BaBiCuTe2Se (Cmc21) / r²SCAN / me*: 0.20 m0
Cs₂NpI₆ (Fm3̄m) / HSE (remark: doubtful) / me*: 2.72 m0